Calculated properties

Cs₂AgNbSe₄ in Fddd, Ti at the Nb position (TiNb), 1 in 4 by DFT-PBEsol -> substitution energy E_sub 0.09 eV
InAl₅As₄Sb₂ in P3m1, Sn at the Al position (SnAl) (site 4 of 5), 1 in 20 by DFT-HSE06 (remark: doubtful: it includes the strain energy of another functional's geometry) -> substitution energy E_sub 1.49 eV
PdIn in Pm-3m, Y substituting for Pd, 1 in 16 by TM (remark: doubtful: it includes the strain energy of another functional's geometry) -> substitution energy E_sub 1.31 eV
PbTl2OsO6 in R-3, Zn substituting for Tl, 1 in 6 by DFT-r2SCAN -> substitution energy E_sub -0.68 eV
Ca₂Al₂Se₅ in P3̄m1, Zn at the Al position (ZnAl), 1 in 8 by PET-OMat-S+D3(BJ) (machine-learned potential) -> substitution energy E_sub 0.88 eV
InGaAl2P4 in P2221, Si substituting for P (next to 4 Al), 1 in 16 by DFT-PBEsol -> substitution energy E_sub 2.45 eV
hexagonal WSi₂ in P6₂22, Ti at the Si position (TiSi), 1 in 18 by mBEEF (remark: doubtful: it includes the strain energy of another functional's geometry) -> substitution energy E_sub 0.12 eV
Ti₈GaC₄ in C2/m, Mn at the Ti position (MnTi) (site 2 of 2), 1 in 16 by DFT-HSE06 (remark: doubtful: it includes the strain energy of another functional's geometry) -> substitution energy E_sub 3.71 eV
NbSe₂ in P6₃/mmc, Hf at the Nb position (HfNb) (site 1 of 2), 1 in 12 by r²SCAN+D3(BJ) -> substitution energy E_sub -1.31 eV
Ca3Ag2Zn in C2/m, Li substituting for Ag, 1 in 8 by DFT-r2SCAN -> substitution energy E_sub 0.51 eV
delafossite YCuO2 in R-3m, Lu substituting for Y, 1 in 7 by DFT-PBEsol -> substitution energy E_sub 0.21 eV
cubic SnO₂ in Pa3̄, Pd at the Sn position (PdSn), 1 in 8 by PET-MAD-S 1.6 (machine-learned potential) -> substitution energy E_sub 4.39 eV
ordered CaMg₀.₅Zn₀.₅Bi₂ in C2, Ga at the Zn position (GaZn), 1 in 4 by optPBE-vdW (remark: doubtful: it includes the strain energy of another functional's geometry) -> substitution energy E_sub 0.44 eV
tetragonal scheelite BiVO₄ in I4₁/a, As at the vanadium position (As_V), 1 in 4 by DFT-PBEsol -> substitution energy E_sub 3.84 eV
CaCu₂Ga₃ in P6/mmm, Au at the Cu position (AuCu), 1 in 12 by vdW-DF2 (remark: doubtful: it includes the strain energy of another functional's geometry) -> substitution energy E_sub -0.17 eV
Pd₃AgS₄ in P4₂/m, B at the S position (BS), 1 in 16 by PET-OMAD-S+D3(BJ) (machine-learned potential) -> substitution energy E_sub 2.63 eV
Cd2Zn2SSe3 in Amm2, Ga substituting for Cd, 1 in 8 by r²SCAN+rVV10 -> substitution energy E_sub 1.20 eV
Lu₃Pd₄ in R3̄, Au at the Pd position (AuPd) (site 2 of 3), 1 in 16 by BEEF-vdW -> substitution energy E_sub 0.35 eV
Ti₄Co₇Ge₃Si₃ in R3m, Cu at the Co position (CuCo) (12-fold site), 1 in 14 by PET-OMat-S (machine-learned potential) -> substitution energy E_sub 0.74 eV
La2AgF8 in C2/m, Ca substituting for La, 1 in 6 by DFT-r2SCAN -> substitution energy E_sub 4.02 eV
RbK₂Bi in P6̄m2, Ba at the K position (BaK) (next to 3 Bi and 6 K), 1 in 12 by r²SCAN+D3(BJ) (remark: doubtful) -> substitution energy E_sub -0.36 eV
RbAgO₂ in C2/c, N at the O position (NO), 1 in 16 by r²SCAN+D4 (remark: doubtful: it includes the strain energy of another functional's geometry) -> substitution energy E_sub 3.63 eV
tetradymite-type Bi₂Te₂Se, I at the Te position (ITe), 1 in 14 by r²SCAN+D3(BJ)-ATM -> substitution energy E_sub 0.09 eV
Ca₂Rh₃Al in R3̄m, In at the Al position (InAl), 1 in 4 by r²SCAN+SOC (remark: doubtful: it includes the strain energy of another functional's geometry) -> substitution energy E_sub 0.73 eV
TiO in P-62m, Na substituting for Ti (6-fold site), 1 in 18 by SevenNet-l3i5 (machine-learned potential) -> substitution energy E_sub 1.20 eV
chalcopyrite CdSiAs2 in I-42d, Se substituting for Si, 1 in 10 by DFT-PBEsol -> substitution energy E_sub 1.89 eV
Ti₅Nb₃C₂N₆ in Pm, Sb at the Nb position (SbNb) (next to 1 C and 5 N), 1 in 6 by DFT-PBEsol -> substitution energy E_sub 6.31 eV
TmNi₄Au in F4̄3m, Cd at the Au position (CdAu), 1 in 4 by DFT-HSE06 (remark: doubtful: it includes the strain energy of another functional's geometry) -> substitution energy E_sub -4.09 eV
W₂TiSi₂C₅ in R3m, Ge at the Si position (GeSi) (site 2 of 2), 1 in 8 by DFT-PBEsol -> substitution energy E_sub 1.20 eV
GaAlO3 in Cm, N substituting for O (site 1 of 9), 1 in 27 by SevenNet-l3i5 (machine-learned potential) -> substitution energy E_sub 4.83 eV
Cd₅ZnS₂Se₄ in Cm, As at the Se position (AsSe) (site 3 of 4), 1 in 12 by DFT-HSE06 -> substitution energy E_sub 2.56 eV
TiN, Ce at the Ti position (CeTi), 1 in 16 by DFT-r2SCAN (remark: doubtful) -> substitution energy E_sub 2.74 eV